Computed values

Calculations on MgSnZr2 (space group I4/mmm) with HSE06 yield an elastic constant C13 of 65.29 GPa, an elastic constant C33 of 146.3 GPa, an elastic constant C44 of 84.34 GPa, a Poisson's ratio (Hill average) of 0.252, a longitudinal speed of sound in a polycrystal of 5.177 km/s and a transverse speed of sound in a polycrystal of 2.982 km/s.